Calculated properties

[DFT-r2SCAN] orthorhombic RuIr (Pmmn): CIE L* = 86, redness (a*) = -2, colour coordinate b* = -4, chroma C* = 4
[DFT-r2SCAN] monoclinic Na5Ca2Al(PO4)4 (Cc): m* of holes at 18° from the c-axis = 4.7 m₀, hole mass 18° off the bc-plane normal = 9.4 m₀, b-axis hole effective mass = 19 m₀
[DFT-r2SCAN] tetragonal Ni12AgSb3 (P4/mmm): Fermi-level density of states g(EF) in the presence of SOC = 0.50 per eV per atom
[DFT-r2SCAN] monoclinic SrAg2Sn2 (C2/m): main component Vzz of the EFG tensor at Sn = 7.44 ×10²¹ V/m², electric field gradient asymmetry η at the tin nucleus = 0.02
[DFT-r2SCAN] Ti2TaIr (P42/mmc) (remark: metallic, and in good metals electrons carry most of the heat): Wiedemann–Franz estimate of κe at T = 300 K = 9.5 W/mK, Pugh's ratio B/G = 2.51, longitudinal sound velocity vL = 5.09 km s⁻¹, shear sound velocity = 2.60 km s⁻¹, average speed of sound = 2.91 km s⁻¹, TD = 343 K, minimal lattice thermal conductivity (k_min) = 0.90 W/mK
[DFT-r2SCAN] monoclinic Cs2Rb4Be2O5 (C2/m): b-axis hole effective mass = 12 m₀, hole mass along an axis tilted 12° from [101] = 13 m₀, hole mass along an axis tilted 14° from [10−1] = 20 m₀
[DFT-r2SCAN] triclinic Na4Cr3UO14 (P-1): electron effective mass along [10−1] = 21 m₀
[r²SCAN+rVV10] monoclinic La6Bi3Sb2Te (C2/m): volume per atom = 35.4 Å³ per atom
[DFT-r2SCAN] tetragonal CrCo5Ga4 (P4/mmm): formation energy from the elements = -0.12 eV per atom
[r²SCAN+rVV10] triclinic CuC5NH5Cl3 (P-1): Cu quadrupolar coupling magnitude = 62.4 MHz, frequency of the uppermost Cu NQR line = 31.2 MHz
[r²SCAN+rVV10] tetragonal AgIn5Te8 (P-42m): main component Vzz of the EFG tensor at Ag = -0.193 ×10²¹ V/m², electric field gradient asymmetry η at the silver nucleus = 0.00
[DFT-r2SCAN] orthorhombic LiBa2Ge3 (Fddd): mean atoms-in-molecules (AIM) basin volume for Li = 4.2 Å3, mean atoms-in-molecules (AIM) basin volume for Ba = 30.1 Å3, mean atoms-in-molecules (AIM) basin volume for Ge = 34.7 Å3